DFT results

formula  space group  method  remark  result
Cu(111) [Fm$\bar{3}$m]/Si$_2$N$_2$O(010) [Cmc2$_1$] interface, lattice match 2  -  r2SCAN+rVV10  this method failed a lab check: work of separation  work per unit area to separate the interface into two free surfaces 1.74 J/m²
PtSi(100) [Pnma]/As$_2$SO$_6$(001) [P2$_1$2$_1$2] interface  -  r2SCAN+rVV10  -  shortest interatomic distance across the interface 1.81 Å; interface dipole barrier 0.860 eV
film of SrTl(100) [Pm$\bar{3}$m] on BaH$_2$(100) [Pnma]  -  r2SCAN+rVV10 with HSE06 band edges  this method failed a lab check: a barrier's change between two metals on one substrate  Φ$_{Bn}$ 1.28 eV; Φ$_{Bp}$ 2.61 eV
P-3m1 Ta2C(0001) on R-3m B6As(01-12)  -  r2SCAN+rVV10 with HSE06 band edges  this method failed a lab check: a barrier's change between two metals on one substrate  Φ$_{Bn}$ 1.03 eV; Φ$_{Bp}$ 2.36 eV
Bi(0001) in contact with TiO$_2$(101) (rutile structure)  -  r2SCAN+rVV10  -  equilibrium interface separation d$_{eq}$ 2.56 Å
PrHg(110) [Pm$\bar{3}$m]/PrCd(110) [Pm$\bar{3}$m] interface  -  r2SCAN+rVV10  -  work per unit area to separate the interface into two free surfaces 1.95 J/m²; shortest interatomic distance across the interface 3.30 Å; work function difference (PrHg minus PrCd) -0.151 eV
I4/mmm WSi2(101) on R-3m PtCoO2(01-12)  -  r2SCAN+rVV10  -  work per unit area to separate the interface into two free surfaces 2.39 J/m²; shortest interatomic distance across the interface 1.71 Å; work function difference (WSi$_2$ minus PtCoO$_2$) 0.0645 eV
film of PdGe(011) [Pnma] on InSe(0001) [P6$_3$/mmc]  -  r2SCAN+rVV10 with HSE06 band edges  this method failed a lab check: a barrier's change between two metals on one substrate  Φ$_{Bn}$ -0.113 eV; Φ$_{Bp}$ 1.24 eV
Sn(100) in contact with CaSnO$_3$(001) (orthorhombic perovskite structure)  -  r2SCAN+rVV10 with HSE06 band edges  -  Φ$_{Bn}$ 0.743 eV
NaCl(110) [Fm$\bar{3}$m] with a Ga$_2$O$_3$(01$\bar{1}$2) [R$\bar{3}$c] overlayer  -  r2SCAN+rVV10 with HSE06 band edges  -  ΔE$_v$ (Ga$_2$O$_3$ relative to NaCl) 0.380 eV; ΔE$_c$ (Ga$_2$O$_3$ relative to NaCl) -1.67 eV
Si0.71875Ge0.28125/Si0.34375Ge0.65625 on Si0.59375Ge0.40625(001)  -  HSE06 + spin-orbit coupling  -  ΔE$_c$ (Si$_{0.34375}$Ge$_{0.65625}$ relative to Si$_{0.71875}$Ge$_{0.28125}$) 0.261 eV; ΔE$_v$ (Si$_{0.71875}$Ge$_{0.28125}$ relative to Si$_{0.34375}$Ge$_{0.65625}$) -0.339 eV; calculated band gap E$_g$ of Si$_{0.71875}$Ge$_{0.28125}$ 0.945 eV; calculated band gap E$_g$ of Si$_{0.34375}$Ge$_{0.65625}$ 0.866 eV
β-(Al$_x$Ga$_{1-x}$)$_2$O$_3$ (x = 0.75)/β-(In$_x$Ga$_{1-x}$)$_2$O$_3$ (x = 0.125) interface, coherently strained to (010)-oriented β-Al$_{0.25}$Ga$_{1.75}$O$_3$  -  a dielectric-dependent hybrid + spin-orbit coupling  this method failed a lab check: barrier for holes  ΔE$_v$ (β-Al$_{1.5}$Ga$_{0.5}$O$_3$ relative to β-In$_{0.25}$Ga$_{1.75}$O$_3$) -0.104 eV
Ga$_2$O$_3$(100) [C2/m] with a TiNiSn(100) [F$\bar{4}$3m] overlayer  -  r2SCAN+rVV10 with HSE06 band edges  -  ΔE$_v$ (TiNiSn relative to Ga$_2$O$_3$) 3.54 eV; ΔE$_c$ (TiNiSn relative to Ga$_2$O$_3$) -0.0316 eV
TiAl(110) [P4/mmm]/TiPtGe(110) [F$\bar{4}$3m] interface  -  r2SCAN+rVV10  this method failed a lab check: work of separation  work per unit area to separate the interface into two free surfaces 3.24 J/m²
V  Im-3m  r²SCAN  -  magnetization M 0.00 μB/atom
MgRh$_2$O$_4$(100) [Fd$\bar{3}$m]/MgO(100) [Fm$\bar{3}$m] interface  -  r2SCAN+rVV10  -  work per unit area to separate the interface into two free surfaces 1.49 J/m²; shortest interatomic distance across the interface 2.01 Å; interface dipole barrier 0.838 eV
MoSi$_2$N$_4$/MoSSe vdW heterojunction  -  r2SCAN+rVV10 with HSE06 band edges  -  ΔE$_c$ (MoSi$_2$N$_4$ relative to MoSSe) 0.0193 eV
MoTe$_2$/HfNCl vdW heterojunction  -  r2SCAN+rVV10  -  interface binding energy 14.3 meV Å⁻²; interface spacing 3.63 Å; interfacial dipole step ΔV 0.110 eV
Ba$_2$ZrO$_4$(001) [I4/mmm]/BaTiO$_3$(110) [P4mm] interface, lattice match 2  -  r2SCAN+rVV10  -  work per unit area to separate the interface into two free surfaces 0.647 J/m²; shortest interatomic distance across the interface 2.55 Å; interface dipole barrier -1.13 eV
PbCl$_2$(001) [Pnma]/WSe$_2$(0001) [P6$_3$/mmc] interface  -  r2SCAN+rVV10  -  work per unit area to separate the interface into two free surfaces 0.280 J/m²; shortest interatomic distance across the interface 3.39 Å; interface dipole barrier 0.0534 eV
ZrTe$_5$(010) [Cmcm]/W(110) [Im$\bar{3}$m] interface, lattice match 2  -  r2SCAN+rVV10  -  work per unit area to separate the interface into two free surfaces 2.19 J/m²; shortest interatomic distance across the interface 2.65 Å; work function difference (ZrTe$_5$ minus W) -0.363 eV
CdBaPF  No. 129  HSE06  -  calculated minimum direct band gap 1.86 eV; calculated SOC-corrected band gap 1.83 eV
interface between amorphous Y$_{0.6}$Al$_{0.4}$O$_{1.5}$ and 4H-SiC  -  r2SCAN with hybrid band edges  a learned potential made the glass  valence band offset (barrier for holes) 2.31 eV
Si$_3$Ge(210) [P$\bar{4}$m2] [diamond structure (310)]/CdGeAs$_2$(110) [I$\bar{4}$2d] interface  -  r2SCAN+rVV10  -  work per unit area to separate the interface into two free surfaces 1.77 J/m²; shortest interatomic distance across the interface 2.34 Å; interface dipole barrier 0.240 eV